First-principles data

HSE06 hybrid DFT gives In1 Ti1 (P4/mmm) an average DOS within approximately ±0.2 eV of the Fermi level of 0.601 states/eV per atom and an average band velocity magnitude at EF of 4.628 10⁵ m/s.
DFT-LDA gives Sn1 Ti3 (Pm-3m) (-1.2% biaxial strain in the (110) plane) an average DOS within approximately ±0.2 eV of the Fermi level of 1.430 states/eV per atom, a strain energy of 3.674 meV per atom and an average in-plane stress (σxx + σyy)/2 (tensile > 0) of -2.944 GPa.
AM05 gives Mo7 Nb1 (P4/mmm) (+3.6% shear strain between [100] and [001]) an average DOS within approximately ±0.2 eV of the Fermi level of 0.550 states/eV per atom.
DFT (PBEsol) gives Fe5 Sn1 (P-3m1) (-3% biaxial strain in the (0001) plane) an average DOS within approximately ±0.2 eV of the Fermi level of 0.762 states/eV per atom, a spin polarisation in the vicinity of the Fermi level of -26.86 %, a largest on-site spin moment of 2.376 μB and an average in-plane stress (σxx + σyy)/2 (tensile > 0) of -12.22 GPa.
DFT (PBEsol) gives Co1 Nb1 Pt1 Ru1 (Pmmm) an average DOS within approximately ±0.2 eV of the Fermi level of 0.695 states/eV per atom and an average band velocity magnitude at EF of 3.943 10⁵ m/s.
vdW-DF-cx predicts that C2 N2 Ta1 Zr3 (R-3m) has an average DOS within approximately ±0.2 eV of the Fermi level of 0.302 states/eV per atom.
rSCAN predicts that CoNiCu (P3m1) has an average DOS within approximately ±0.2 eV of the Fermi level of 0.925 states/eV per atom, an average band velocity magnitude at EF of 3.473 10⁵ m/s, a spin polarisation in the vicinity of the Fermi level of -68.91 % and a largest on-site spin moment of 1.953 μB.
r2SCAN meta-GGA gives Ba2SnIn (Cm) (-3% uniaxial strain along [100]) an average DOS within approximately ±0.2 eV of the Fermi level of 0.661 states/eV per atom, an average band velocity magnitude at EF of 3.643 10⁵ m/s, a strain energy of 4.961 meV per atom and a uniaxial normal stress (compression negative) of -1.068 GPa.
HSE06 hybrid DFT gives Ca1 Cu2 Ga1 (R-3m) an average DOS within approximately ±0.2 eV of the Fermi level of 0.336 states/eV per atom, an average band velocity magnitude at EF of 8.797 10⁵ m/s, a VRH shear modulus G of 31.41 GPa, a Young's modulus E in the Hill approximation of 79.31 GPa, an elastic stiffness coefficient c11 of 149.5 GPa and an elastic stiffness coefficient c12 of 48.68 GPa.
rVV10 gives S1 Se3 Sn1 Ti1 (Pm) an average DOS within approximately ±0.2 eV of the Fermi level of 0.269 states/eV per atom.
r2SCAN meta-GGA gives a sheet of TiOCl an average DOS within approximately ±0.2 eV of the Fermi level of 0.540 states/eV per atom.
SOGGA11 gives Ag5 Au3 (P4/mmm) (on the lattice of Ag5Cu3) an average DOS within approximately ±0.2 eV of the Fermi level of 0.282 states/eV per atom.
mBEEF predicts that Sr2IrPtSi2 (P-4m2) (+1.8% shear strain between [100] and [001]) has an average DOS within approximately ±0.2 eV of the Fermi level of 0.276 states/eV per atom, a strain energy of 0.450 meV per atom and a tangential stress of 0.328 GPa.
vdW-DF-C09 gives Ni4 Rh1 Sc5 (P4/mmm) an average DOS within approximately ±0.2 eV of the Fermi level of 0.611 states/eV per atom.
DFT (PBEsol) gives VGe2 (I4/mmm) an average DOS within approximately ±0.2 eV of the Fermi level of 0.428 states/eV per atom, an average band velocity magnitude at EF of 4.822 10⁵ m/s, a VRH shear modulus G of 113.2 GPa, a Young's modulus E in the Hill approximation of 270.8 GPa, an energy difference ΔE with respect to the Fddd phase of 2.280 meV per atom and a Poisson's ratio from the Hill-averaged bulk and shear moduli of 0.196.
r2SCAN meta-GGA predicts that L10 NbIr (+1% uniaxial strain along [001]) has an average DOS within approximately ±0.2 eV of the Fermi level of 0.796 states/eV per atom, an average band velocity magnitude at EF of 6.383 10⁵ m/s and a uniaxial normal stress (compression negative) of 3.405 GPa.
r2SCAN+D4 gives Al3 S4 (C2/m) an average DOS within approximately ±0.2 eV of the Fermi level of 0.162 states/eV per atom.
TM gives B11 TiAu (+3% biaxial strain in the (110) plane) an average DOS within approximately ±0.2 eV of the Fermi level of 0.540 states/eV per atom, an average band velocity magnitude at EF of 3.979 10⁵ m/s, a strain energy of 26.64 meV per atom and an average in-plane stress (σxx + σyy)/2 (tensile > 0) of 8.392 GPa.
As measured, As1 Te1 U1 (I4/mmm) has an ordered moment of 1.29 μB (for U, neutron diffraction). HSE06 hybrid DFT gives As1 Te1 U1 (I4/mmm) an average DOS within approximately ±0.2 eV of the Fermi level of 0.303 states/eV per atom, a spin polarisation in the vicinity of the Fermi level of 29.52 % and a largest on-site spin moment of 2.083 μB.
DFT (PBEsol) predicts that Ge1 Ni2 Si3 W2 (P4mm) has an average DOS within approximately ±0.2 eV of the Fermi level of 0.742 states/eV per atom.
TM gives Ni5 Ru3 (Cmmm) an average DOS within approximately ±0.2 eV of the Fermi level of 1.546 states/eV per atom.
DFT (PBEsol) predicts that O6 Pt3 Tc1 (Cmmm) (+3% biaxial strain in the (010) plane) has an average DOS within approximately ±0.2 eV of the Fermi level of 0.427 states/eV per atom, a strain energy of 22.24 meV per atom and an average in-plane stress (σxx + σyy)/2 (tensile > 0) of 10.74 GPa.
N12 gives Co3 Hf2 Si4 (P-3m1) an average DOS within approximately ±0.2 eV of the Fermi level of 0.781 states/eV per atom.
r2SCAN meta-GGA gives Y2Ni3 (Cmce) an average DOS within approximately ±0.2 eV of the Fermi level of 0.686 states/eV per atom, a VRH shear modulus G of 26.72 GPa, a Young's modulus E in the Hill approximation of 73.95 GPa, a Poisson's ratio from the Hill-averaged bulk and shear moduli of 0.384, a vL (polycrystal) of 4.568 km s⁻¹ and an isotropic aggregate VS of 1.983 km s⁻¹.
DFT (PBEsol) predicts that MgCdHg2Te4 (I-4m2) has an average DOS within approximately ±0.2 eV of the Fermi level of 0.470 states/eV per atom.
r2SCAN+rVV10 gives Pt6Cu2Zn (Fmmm) (on the lattice of Au6Cu2Zn) an average DOS within approximately ±0.2 eV of the Fermi level of 0.970 states/eV per atom.
WC predicts that Au5 Sn1 (C2/m) has an average DOS within approximately ±0.2 eV of the Fermi level of 0.284 states/eV per atom.
DFT (PBEsol) gives C1 Nb3 Pb1 (Cmcm) an average DOS within approximately ±0.2 eV of the Fermi level of 0.637 states/eV per atom.
GFN1-xTB (tight binding) predicts that Nb2 S6 W1 (P-6m2) (at 2 GPa) (remark: doubtful: it relaxed to a cell whose proportions differ from the given one's by over 8%) has an average DOS within approximately ±0.2 eV of the Fermi level of 0.508 states/eV per atom.
HISS predicts that Ga2 Hf5 O2 Zr1 (Amm2) has an average DOS within approximately ±0.2 eV of the Fermi level of 0.372 states/eV per atom.
r2SCAN meta-GGA predicts that Ba1 Pb5 (P6/mmm) (on the lattice of BaSn5) (remark: doubtful) has an average DOS within approximately ±0.2 eV of the Fermi level of 0.416 states/eV per atom.
BEEF-vdW predicts that Ni1 Rh5 (Cmmm) has an average DOS within approximately ±0.2 eV of the Fermi level of 1.889 states/eV per atom.